Computed values

When the complex formed by a F dopant on an O site and a Nb dopant on a Hf site (FO–NbHf) in baddeleyite-type HfO2 (charge -1, spin 1/2, on the O site with 3 Hf at a mean 2.08 Å, about C1 symmetry, nucleus: Nb with 6 O at 2.10 to 2.28 Å and 1 F at 2.24 Å, part of the defect and with the most spin) is calculated with PBEsol on HSE06 geometries (remark: not checked against measurements; this charge is never the stable one; the sign means little, as η is near 1), the ⁹³Nb quadrupolar coupling constant (CQ) is 32.2 MHz.